First-principles data

Compound  System  Functional  Remark  Result
Si(001)-(2×1) with SB steps having rebonded edges and H passivation away from the reaction site  reaction SiCl4(g) → SiCl3* + Cl* (dissociative adsorption) at the two atoms of the upper terrace's last dimer (bare Si and bare Si), 4.73 nm² simulation cell  RPBE//r2SCAN+rVV10  not checked against measurements  adsorption energy prior to reaction, negative for binding 0.24 eV; reaction energy ΔE, separated reactants → product -1.65 eV
SiO2(101) surface in the α-cristobalite phase with a silanol number of 4.9 OH/nm² (single silanols)  etch step (*O)3Ti(OH) + HCl(g) → (*O)3TiCl + H2O(g) (HCl replacing OH; Ti in place of the reacting Si atom), lateral cell size: 1.63 nm²  RPBE//r2SCAN+rVV10  not checked against measurements  pre-reaction adsorption energy (negative = favorable) -0.16 eV; reaction energy ΔEr (free reactants → free products) -0.30 eV; ΔE (separated reactants → adsorbed products) -0.60 eV; desorption energy E_des of the volatile product 0.30 eV
bare Co(0001)  reaction MoO2Cl2 → MoO2Cl* + Cl* (dissociative adsorption), 0.84 nm² cell  rev-vdW-DF2//r2SCAN+rVV10  not checked against measurements  adsorption energy prior to reaction, negative for binding -2.22 eV; reaction energy ΔE, separated reactants → product -2.21 eV; best-site reaction energy, separated reactants to product (best of the sites found) -2.70 eV
hydroxylated β-Ga2O3(010) surface (5.8 terminal OH nm⁻², 5.8 bridging OH nm⁻²)  reaction (O)2GaEt* + H2O → (O)2Ga(OH)* + C2H6 (co-reactant's ligand exchange; following O-H* + GaEt3 → O-GaEt2* + C2H6 and then O-H* + O-GaEt2* → (O)2GaEt* + C2H6; the grafted Ga is bonded to two O and two OH of the surface), 1.37 nm² simulation cell  HSE06-D3(BJ)//r2SCAN+rVV10  not checked against measurements  adsorption energy prior to reaction, negative for binding -1.05 eV; net reaction energy including product desorption, from separated reactants to separated products -0.38 eV; reaction energy for the lowest-energy site found, between separated reactants and separated products -0.77 eV; ΔE_rxn from the separated reactants to the adsorbed products, prior to desorption -0.74 eV; desorption energy of the gas-phase product 0.36 eV
otherwise H-covered Si(001)-2×1  reaction Si3H8(g) → Si2H5* + SiH3* (dissociative adsorption; Si2H5 goes to the Ge atom and SiH3 to the Si atom) at the two atoms of one dimer (bare Si and bare Ge), 2.36 nm² cell  rev-vdW-DF2//r2SCAN+rVV10  not checked against measurements  adsorption energy prior to reaction, negative for binding -0.59 eV; reaction energy ΔE, separated reactants → product -2.29 eV
clean AlN(10-10)  etch step *AlCl2 + Cl2(g) → *AlCl2-Cl + Cl (on 1 Al and 1 N) (Cl2 splitting its Cl-Cl bond; once the site has reacted with 2 Cl2), in-plane supercell area: 0.93 nm2  RPBE//r2SCAN+rVV10  not checked against measurements  pre-reaction adsorption energy, negative for a bound state -0.61 eV
hydroxylated α-Al2O3(0001) surface (15.3 bridging OH nm⁻²)  reaction O-H* + SiHCl3 → O-SiHCl2* + HCl (first ligand exchange), 1.37 nm² simulation cell  RPBE//r2SCAN+rVV10  not checked against measurements  adsorption energy prior to reaction, negative for binding 0.22 eV; net reaction energy including product desorption, from separated reactants to separated products 0.50 eV; reaction energy for the lowest-energy site found, between separated reactants and separated products 0.30 eV
a-InGaZnO4 surface, OH coverage 6.9 nm⁻²  reaction O-TiCl3* + H2O → O-TiCl2(OH)* + HCl (co-reactant's ligand exchange; following O-H* + TiCl4 → O-TiCl3* + HCl; the grafted Ti is bonded to one O and one OH of the surface), 1.16 nm² simulation cell  ωB97M-V//r2SCAN+rVV10  not checked against measurements; one patch of a glass that a learned potential made  adsorption energy prior to reaction, negative for binding -0.82 eV; net reaction energy including product desorption, from separated reactants to separated products -0.03 eV; ΔE_rxn from the separated reactants to the adsorbed products, prior to desorption -0.38 eV; desorption energy of the gas-phase product 0.35 eV